First-principles data

[DFT-PBE] orthorhombic HfTaSi4 in F222: cell parameter a = 4.942 angstrom, lattice constant b = 8.502 angstrom, c-axis length = 8.777 angstrom, density = 8.497 g cm⁻³, mean NN distance = 2.593 angstrom, average bond length from Ta to its 14 closest atoms = 2.918 angstrom
[DFT-PBEsol] orthorhombic PtPdSi2 in Pmn21: cell parameter a = 3.546 angstrom, lattice constant b = 5.549 angstrom, c-axis length = 5.984 angstrom, density = 10.09 g cm⁻³, mean NN distance = 2.424 angstrom, shortest interatomic distance d_min = 2.415 angstrom
[DFT-PBE] orthorhombic GeSc2Se2Te2 in F222: cell parameter a = 8.042 angstrom, lattice constant b = 8.043 angstrom, c-axis length = 11.63 angstrom, density = 5.085 g cm⁻³, mean NN distance = 2.807 angstrom, average bond length from Sc to its 6 closest atoms = 2.832 angstrom
[r2SCAN+rVV10] trigonal TaW3Se4Te4 in P3m1, bromine atom occupying a tellurium lattice site (site 2 of 4), substitution level 1/12: cell parameter a = 3.451 angstrom, c-axis length = 27.11 angstrom, average nearest-neighbor distance at the 3-coordinate dopant site = 2.621 angstrom, relative variation of the volume per atom = -0.810 %